DFT results

We ran r2SCAN on Li2SrNb2O7 in I4/mmm and found that its mean electron effective mass is 0.47 electron masses.
When Ba2AlNbS6 in R-3m is calculated with r2SCAN, the mean electron effective mass is 0.46 electron masses.
When Al4SnSe7 in Pc is calculated with r2SCAN+rVV10, the mean electron effective mass is 0.63 electron masses.
We ran r2SCAN+rVV10 on Rb2NaVSe4 in Fddd and found that its mean electron effective mass is 2.60 electron masses.
When monoclinic LiV2(PO4)3 is calculated with r2SCAN+U, the mean electron effective mass is 13.00 electron masses.
We ran r2SCAN+rVV10 on ZrSe2S in P21/m and found that its mean electron effective mass is 0.33 electron masses.
When Tm4N2S3 in C2/m is calculated with r2SCAN, the mean electron effective mass is 0.99 electron masses.
We ran r2SCAN on neodymium orthoborate (NdBO3) in P-1 and found that its mean electron effective mass is 2.80 electron masses.
We ran r2SCAN on AgAuF3 in Pmmn and found that its mean electron effective mass is 0.54 electron masses.
We ran r2SCAN on YAgSnS3 in Pnma and found that its mean electron effective mass is 1.20 electron masses.
When C28H32N2Si2 in P-1 is calculated with r2SCAN+rVV10, the mean electron effective mass is 2.00 electron masses.
We ran r2SCAN+U+rVV10 on Cs3Mo2Cl9 in P63/mmc and found that its mean electron effective mass is 4.60 electron masses.
We ran r2SCAN+rVV10 on Cs2CaGeI6 in P4/mmm and found that its mean electron effective mass is 0.21 electron masses.
When PbInTiBr6 in P1 is calculated with r2SCAN+U+rVV10, the mean electron effective mass is 6.80 electron masses.
When AgInTe2 in I-42d is calculated with r2SCAN+rVV10, the mean electron effective mass is 0.08 electron masses.
When BaNi2(PO4)2 in R-3 is calculated with r2SCAN+U, the mean electron effective mass is 49.00 electron masses.